Q: What does HSE06 give for V_O + N near the interface of a-Al$_2$O$_3$ on a-InGaZn$_4$O$_7$ (0.1 Å from interface 1 on the amorphous Al$_2$O$_3$ side) (remark: one site in one model; this method missed its lab check)?
A: The Fermi contact coupling of 14N at the atom carrying the most spin, charge state 0 is 26.0 MHz.

Q: What does HSE06 on r²SCAN geometries give for a Ga atom (neighbours O at 1.79, 1.85, 1.85 and 2.13 Å; nearest metal Ga at 2.82 Å; 2.05 Å from the defect) at an O vacancy (charge +1; the missing O was bonded to 2 Ga and 2 Zn; nearest metals Ga at 2.0 Å, Ga at 2.1 Å, Zn at 2.5 Å, Zn at 2.7 Å and Ga at 3.1 Å) in amorphous gallium-zinc oxide (5:1 Ga:Zn) (remark: not checked against measurements; a learned potential made the glass; this method's Ga and In couplings were 30 to 70% too small in two measured radicals; the isotropic part lacks core polarization; this form is never the stable one in HSE06)?
A: The ⁶⁹Ga isotropic HFC constant is 98.0 MHz, the principal hyperfine parameter A$_{ii}$(⁶⁹Ga), smallest by absolute value is 95.0 MHz, the ⁶⁹Ga hyperfine tensor eigenvalue of second-largest magnitude is 95.0 MHz and the ⁶⁹Ga hyperfine principal value (largest in magnitude) is 104 MHz.

Q: What does rev-vdW-DF2 give for adsorbed SiBr$_2$ on the silicon-terminated (210) surface of TiSi (indexed with b < c < a)?
A: The nearest surface Ti distance from adsorbate Br is 2.69 Å, the nearest surface Ti distance from adsorbate Si is 2.44 Å, the shortest silicon-silicon bond from adsorbate to surface is 2.82 Å and the largest Br-Si bond length inside the adsorbate is 2.44 Å.

Task: estimate the LAK on r²SCAN geometries result for an O atom (bonded to 1 In and 2 Zn at 1.89 to 2.12 Å) in non-crystalline In–Ga–Zn oxide with [In]:[Ga]:[Zn] = 2:2:1 (defect-free, melt-quenched sample 2) (remark: such values missed their lab check; a learned potential made the glass).
Answer: C_Q (e²qQ/h) of ¹⁷O 4.35 MHz

Task: estimate the RPBE ΔSCF on r²SCAN+rVV10 geometries result for a Cl atom (bonded to 3 Ru of the surface) of reacted HCl (split into Cl (on Ru) and H (on Ru)) on clean Ru(0001) surface (at a coverage of 0.99/nm²) (remark: other products may be lower).
Answer: Cl 2p3/2 XPS peak position on a Fermi-referenced binding-energy scale calibrated with one measured line 198.94 eV

Q: What does optB88-vdW//rev-vdW-DF2 give for SiF$_3$ adsorbed on Si-terminated t-WSi$_2$(112) (remark: the same calculation in rev-vdW-DF2 missed its lab check)?
A: The ΔE$_{form}$ with HF, SiH$_4$ and H$_2$ gases as the energy reference is -4.85 eV.

Task: estimate the r2SCAN result for a Ga atom (with a share of the trapped electrons; neighbours O at 1.92, 1.93 and 1.96 Å; nearest metal Zn at 2.49 Å; 1.6 Å from the defect) at an O vacancy holding one H (charge -1; as H on metal; the missing O was bonded to 2 Ga and 1 Zn; nearest metals Ga at 1.6 Å, Zn at 1.6 Å, Ga at 1.9 Å, Zn at 3.6 Å and Ga at 3.8 Å) in amorphous form of InGaZnO$_4$ (remark: a learned potential made the glass; metals trap two of the electrons, and in HSE06 such forms are almost never as stable as charge +1; includes a lasting rearrangement of the glass).
Answer: increase in s-electron count within the atomic sphere relative to the same atom without the defect 0.12

Task: estimate the LAK + Boltzmann transport with a constant mean free path result for LuNi$_4$Sn [F-43m, cubic] (after r2SCAN structural relaxation) (remark: the same calculation in r2SCAN missed its lab check).
Answer: low-field Hall coefficient R$_0$ at T = 295 K 1.77 ×10⁻¹⁰ m³/C

Task: estimate the RPBE ΔSCF on r²SCAN+rVV10 geometries result for a surface Co atom (bonded to 9 Co, and to Mo of the adsorbate; 0.2 Å below the adsorbate-free surface's top heavy atom) beside the adsorbed product of the step MoF6 → MoF5* + F* on clean Co(0001) surface (at a coverage of 1.19/nm²) (remark: its lab check passed, but had no case like this; its calibration, in a metal, may not carry over; the product may have lower forms; about the mean of a spin-split line).
Answer: Co 2p3/2 XPS peak position on a Fermi-referenced binding-energy scale calibrated with one measured line 778.17 eV

Q: What does r²SCAN on HSE06 geometries give for a pair made of substitutional P on the Si site and an interstitial O atom in beta-Si$_3$N$_4$ (charge 0, spin 1/2, about Cs symmetry, nucleus: N with 2 Si at 1.72 Å, with the most spin)?
A: The ¹⁴N nuclear quadrupole coupling constant is 5.01 MHz and the ∫(ρ↑ − ρ↓) dV over the atom's Voronoi cell is 0.759 electrons.

Task: estimate the HSE06 ΔSCF on r²SCAN+rVV10 geometries result for a surface O atom (bonded to H and Hf, and to Hf of the adsorbate; 0.1 Å above the adsorbate-free surface's top heavy atom) beside intact adsorbed HfF4 on hydroxylated monoclinic HfO2(-111), with 2.3 terminal OH and 2.3 bridging OH per nm² (coverage 0.76 per nm²) (remark: its lab check passed, but had no case like this).
Answer: O 1s core-level binding energy (CLBE, from the surface's pre-adsorption vacuum level, aligned to one measured peak) 537.01 eV and ΔBE(O 1s) vs. the substrate peak 1.81 eV

Task: estimate the harmonic transition-state theory on optB88-vdW//rev-vdW-DF2 result for loss of one I atom from adsorbed SiFI3 to the surface, forming SiFI2* and I*, on Si-terminated TaSi2(10-12) (remark: the same calculation in rev-vdW-DF2 missed its lab check on barriers; the surface itself rearranges).
Answer: log10 of the reverse rate coefficient in s⁻¹ per surface site at 300 °C, for unit coverages of the reacting species -2.1